DFT results

When CsCeF6 (P42/m) is calculated with r²SCAN, the nearest neighbours (F–F) is 1.95 Å, the nearest neighbours (Ce–F) is 2.10 Å and the nearest neighbours (Cs–F) is 3.00 Å.
When Hf3Fe8Al (R3m) is calculated with r²SCAN, the nearest neighbours (Fe–Fe) is 2.43 Å, the nearest neighbours (Hf–Fe) is 2.82 Å and the nearest neighbours (Fe–Al) is 2.83 Å.
When CaAg3Fe4O12 (Im-3) is calculated with r²SCAN+U, the nearest neighbours (Fe–O) is 1.99 Å, the nearest neighbours (Ag–O) is 2.02 Å and the nearest neighbours (Ca–O) is 2.63 Å.
When Mn4N3 (I4/mmm) is calculated with r²SCAN, the nearest neighbours (Mn–N) is 2.02 Å.
We ran r²SCAN on Zr6MnAu (I4/mmm) and found that its nearest neighbours (Zr–Au) is 2.93 Å, its nearest neighbours (Zr–Mn) is 2.93 Å and its nearest neighbours (Zr–Zr) is 3.11 Å.
We ran r²SCAN+rVV10 on Sr2ZnO2Br2 (I4/mmm) and found that its nearest neighbours (Zn–O) is 2.04 Å, its nearest neighbours (Sr–O) is 2.60 Å and its nearest neighbours (Zn–Br) is 2.93 Å.
We ran r²SCAN on CaIr2Ge2 (I4/mmm) and found that its nearest neighbours (Ir–Ge) is 2.45 Å and its nearest neighbours (Ca–Ge) is 3.21 Å.
When Na4SnGe2S6 (C2) is calculated with r²SCAN, the nearest neighbours (Ge–S) is 2.21 Å, the nearest neighbours (Sn–S) is 2.73 Å and the nearest neighbours (Na–S) is 2.86 Å.
We ran r²SCAN on In12Sn3Sb (P4/mmm) and found that its nearest neighbours (In–In) is 3.14 Å, its nearest neighbours (In–Sb) is 3.14 Å and its nearest neighbours (In–Sn) is 3.14 Å.
We ran r²SCAN on K2Cd(CO3)2 (R-3m) and found that its nearest neighbours (C–O) is 1.29 Å, its nearest neighbours (Cd–O) is 2.28 Å and its nearest neighbours (K–O) is 2.79 Å.
When NaLiZnP2O7 (C2221) is calculated with r²SCAN, the nearest neighbours (P–O) is 1.50 Å, the nearest neighbours (Li–O) is 1.91 Å, the nearest neighbours (Zn–O) is 1.95 Å and the nearest neighbours (Na–O) is 2.42 Å.
We ran r²SCAN+rVV10 on CsTl2VBr8 (P2/m) and found that its nearest neighbours (V–Br) is 2.49 Å, its nearest neighbours (Tl–Br) is 3.02 Å and its nearest neighbours (Cs–Br) is 3.51 Å.